DFT results

formula  case  functional  remark  thermodynamic energy threshold E_thr at 0 K [eV]
the gas-phase dissociative electron attachment e⁻ + GeF(hmds) → GeF + hmds⁻  hmds: bis(trimethylsilyl)amido  PBE0-D3(BJ)//ωB97X-D3(BJ)  not checked against measurements  1.51
gas-phase ion-pair formation e⁻ + AlMe2(iPr-amd) → AlMe2⁺ + iPr-amd⁻ + e⁻  iPr-amd: N,N'-diisopropylacetamidinato  B2GP-PLYP-D3(BJ)//ωB97X-D3(BJ)  not checked against measurements  9.47